First-principles data

Formula & System & Method & Remark & Result \\
\hline
hydroxylated α-quartz SiO2(0001) (9.7 geminal OH/nm²) & C atom (in C3H9Si; bonded to 3 H and Si; one of 3 alike) of the adsorbed product of the step O-H* + SiMe3(NMe2) → O-SiMe3* + HNMe2, 0.70 nm⁻² coverage & r2SCAN ΔSCF on r2SCAN+rVV10 geometries & not checked against measurements; the product may have lower forms & C 1s binding energy shift vs. C bound to 3 H and Si in gas-phase DMATMS -0.04 eV \\
baddeleyite-type HfO2 & silicon-vacancy pair (Si_Hf–v_O), O site in a shell of 3 Hf, mean radius 2.08 Å, charge states +1 and 0 with net moments of 1 μB and 0 μB respectively, the 0 state being metastable & HSE06 hybrid DFT & one charge is never the lowest (negative U) & mass-weighted lattice relaxation ΔQ between the +1 and 0 charge states 3.78 amu^½ Å; peak atomic displacement for the +1/0 charge-state pair 0.32 Å \\